First-principles data

crystal, case, functional, remark, result
amorphous SiO2 with 4.1 OH per nm², "O atom (in C2H7O2Si; bonded to H and Si; donating an H bond to O) of the adsorbed product of the step O-SiMe(OMe)2* + H2O → O-SiMe(OH)(OMe)* + MeOH (earlier: SiMe(OMe)3 binds at O-H and loses OMe as MeOH), coverage 0.69 per nm²", HSE06 ΔSCF on r2SCAN+rVV10 geometries, "its lab check passed, but had no case like this; one small patch, and a learned potential made the glass; the surface is metastable, as it has a lower form; the product may have lower forms", "O 1s BE (vs. E_vac of the adsorbate-free surface, one-point calibration to experiment) 537.90 eV; O 1s binding energy shift relative to the substrate peak -0.27 eV"
"hydroxylated monoclinic HfO2(-111) surface (2.3 terminal OH/nm², 2.3 bridging OH/nm²)", "surface O atom (bonded to 3 Hf, and to Al of the adsorbate; 1.1 Å below the adsorbate-free surface's top heavy atom) beside intact adsorbed AlMeCl2, surface coverage 0.76 nm⁻²", HSE06 ΔSCF on r2SCAN+rVV10 geometries, "its lab check passed, but had no case like this; a bond of the surface opens", "O 1s BE (vs. E_vac of the adsorbate-free surface, one-point calibration to experiment) 535.42 eV; O 1s binding energy shift relative to the substrate peak 0.23 eV"
amorphous Al2O3 with 7.2 OH per nm², "surface O atom (bonded to Al, and to Ti of the adsorbate; 0.1 Å below the adsorbate-free surface's top heavy atom) beside the adsorbed product of the step O-H* + TiCl4 → O-TiCl3* + HCl, coverage 0.90 per nm²", HSE06 ΔSCF on r2SCAN+rVV10 geometries, "its lab check passed, but had no case like this; one small patch, and a learned potential made the glass; the surface is metastable, as it has a lower form; the product may have lower forms", "O 1s BE (vs. E_vac of the adsorbate-free surface, one-point calibration to experiment) 536.00 eV; O 1s binding energy shift relative to the substrate peak 0.01 eV"
amorphous Ta2O5 surface at a coverage of 4.7 OH per nm², "surface O atom (bonded to H and Ta, and to Hf of the adsorbate; level with the adsorbate-free surface's top heavy atom) beside reacted Hf(NMe2)4 (turned into C8H26HfN4 (with H2 from the slab, on O)), surface coverage 0.79 nm⁻²", HSE06 ΔSCF on r2SCAN+rVV10 geometries, "its lab check passed, but had no case like this; one small patch, and a learned potential made the glass; the surface is metastable, as it has a lower form; other products may be lower", "O 1s BE (vs. E_vac of the adsorbate-free surface, one-point calibration to experiment) 537.01 eV; O 1s binding energy shift relative to the substrate peak 1.69 eV"
"(OH + H)/Ge(100)-(2×1) (one pair per dimer, all OH on one side of the row)", "surface O atom (bonded to Ge, and to Ti of the adsorbate; level with the adsorbate-free surface's top heavy atom) beside the adsorbed product of the step O-H* + TiCl4 → O-TiCl3* + HCl, surface coverage 0.78 nm⁻²", PBEsol ΔSCF on r2SCAN+rVV10 geometries, "its lab check passed, but had no case like this; the product may have lower forms", "O 1s BE (vs. E_vac of the adsorbate-free surface, one-point calibration to experiment) 535.86 eV"
OH-terminated anatase TiO2(001) (4.7 terminal OH nm⁻²), "O atom (in C8H19O3Ti; bonded to H and Ti, and to Ti of the surface; donating an H bond to O) of the adsorbed product of the step O-Ti(OtBu)3* + H2O → O-Ti(OH)(OtBu)2* + tBuOH (earlier: Ti(OtBu)4 binds at O-H and loses OtBu as tBuOH), surface coverage 0.78 nm⁻²", r2SCAN ΔSCF on r2SCAN+rVV10 geometries, "its lab check passed, but had no case like this; the real surface's full reconstruction is left out; the product may have lower forms", "O 1s BE (vs. E_vac of the adsorbate-free surface, one-point calibration to experiment) 536.91 eV; O 1s binding energy shift relative to the substrate peak 1.26 eV; initial-state term of ΔE_B(O 1s) relative to the substrate line 0.18 eV; screening component of the substrate-referenced oxygen 1s binding-energy shift 1.08 eV"
hydroxylated m-ZrO2(-111) slab with 4.5 bridge-bonded OH per nm² of surface, "O atom (bonded to C, and to Zr of the surface) of intact adsorbed tBuCOOH, surface coverage 0.75 nm⁻²", r2SCAN ΔSCF on r2SCAN+rVV10 geometries, "its lab check passed, but had no case like this; at best metastable, as a reacted form is lower", "O 1s BE (vs. E_vac of the adsorbate-free surface, one-point calibration to experiment) 537.14 eV; O 1s binding energy shift relative to the substrate peak 2.48 eV; initial-state term of ΔE_B(O 1s) relative to the substrate line 1.16 eV; screening component of the substrate-referenced oxygen 1s binding-energy shift 1.32 eV"
"hydroxylated wurtzite ZnO(0001), with 5.6 bridging OH per nm²", "surface O atom (bonded to H and 2 Zn; accepting an H bond from O; 0.2 Å above the adsorbate-free surface's top heavy atom) beside intact adsorbed ClF3, coverage 0.92 per nm²", HSE06 ΔSCF on r2SCAN+rVV10 geometries, "its lab check passed, but had no case like this; the slab has an unscreened polarization field; partly dissociated, with a bond stretched by over 18%; the slab's own field lowers the top's lines by roughly 0.2 eV against the substrate's; at best metastable, as a reacted form is lower; a bond of the surface opens", "O 1s BE (vs. E_vac of the adsorbate-free surface, one-point calibration to experiment) 534.78 eV; O 1s binding energy shift relative to the substrate peak 1.67 eV"
monoclinic HfO2(001) between Ti3AlC(001) electrodes, O atom (bonded to 2 Hf at 1.97 to 2.04 Å and 1 La at 2.41 Å; bonded to the added La; 2.7 Å into the monoclinic HfO2(001) from the electrode's outer plane) at La on Ti's site (0.5 Å outside the electrode's outer plane) in a stack, LAK ΔSCF on r2SCAN geometries, atoms' shifts narrowly missed their lab check; one small model of the interface; atoms move off their sites; the stack's own moments are left out; the oxide's binding energies are probably too high, "O 1s CEBE (zero at E_F, scale calibrated to one measured line) 530.71 eV"
clean CoSi2(111) with the surface stacking sequence Si/Co/Si, "O atom (in O3Ru; bonded to Ru, and to Si and Co of the surface) of reacted RuO4 (split into O3Ru (on Co and Si) and O (on Co and Si)), surface coverage 0.91 nm⁻²", RPBE ΔSCF on r2SCAN+rVV10 geometries, "its lab check passed, but had no case like this; other products may be lower", "binding energy of the O 1s photoemission line (zero at the Fermi level, calibrated using one measured line) 530.45 eV"
β-Si3N4 (0001) with surface densities of 6.0 nm⁻² for NH2 and 6.0 nm⁻² for NH, "O atom (in a molecule with no bond to the surface; bonded to C; accepting an H bond from N) of intact adsorbed EtCOOH, surface coverage 0.67 nm⁻²", r2SCAN ΔSCF on r2SCAN+rVV10 geometries, "its lab check passed, but had no case like this", "O 1s BE (vs. E_vac of the adsorbate-free surface, one-point calibration to experiment) 535.68 eV"
pristine AlN(10-10), "O atom (in C6O5W; bonded to C; 5.2 Å above the adsorbate-free surface's top heavy atom; one of 2 alike) of reacted W(CO)6 (split into C6O5W (on Al and N) and O (on Al)), surface coverage 1.08 nm⁻²", r2SCAN ΔSCF on r2SCAN+rVV10 geometries, "its lab check passed, but had no case like this; other products may be lower", "O 1s BE (vs. E_vac of the adsorbate-free surface, one-point calibration to experiment) 537.92 eV"